## AsS₂ in P6₃/mmc, no. 194
RPA@r2SCAN results
remark: doubtful: it includes the strain energy of another functional's geometry
formation energy per atom: 0.27 eV/atom

## Rb2Ag6SnGe in R3m
r2SCAN-L results
remark: doubtful: it includes the strain energy of another functional's geometry
formation energy per atom: -0.01 eV/atom

## triuranium silicide (U₃Si) in Pm3̄m, no. 221
PET-OMat-S (machine-learned potential) results
formation energy per atom: -0.24 eV/atom
observed: U3Si (I4/mcm): formation enthalpy -22 kcal/mol (298 K)

## Cs₂RbNbOF₅ in I4mm, no. 107
TM results
remark: doubtful: it includes the strain energy of another functional's geometry
formation energy per atom: -2.87 eV/atom

## AuPd₂Sn₂ in Pmma, no. 51
TM results
remark: doubtful: it includes the strain energy of another functional's geometry
formation energy per atom: -0.47 eV/atom

## PdAu₂ in C2/m, no. 12
SG4 results
remark: doubtful: it includes the strain energy of another functional's geometry
formation energy per atom: -0.07 eV/atom

## Pt₂PbSi₂ in P6₃/mmc, no. 194
PET-MAD-S 1.6 (machine-learned potential) results
formation energy per atom: -0.46 eV/atom

## Au2AgCu2Sn2 in C2/m
PET-OMAD-S (machine-learned potential) results
formation energy per atom: -0.02 eV/atom

## TaMoRuIr₅ in Pmm2, no. 25
DFT-r2SCAN results
formation energy per atom: -0.49 eV/atom

## BaAl₂TiO₆ in R3, no. 146, R3-ordered, unlike-pair fraction 67%
DFT-r2SCAN results
formation energy per atom: -3.33 eV/atom

## BaLuCuS₂Se in Cmcm, no. 63
DFT-r2SCAN results
formation energy per atom: -1.89 eV/atom

## ordered PbS₀.₅Se₀.₂₅Te₀.₂₅ in R3m, no. 160, R3m-ordered, unlike-pair fraction 10%
DFT-PBEsol results
formation energy per atom: -0.49 eV/atom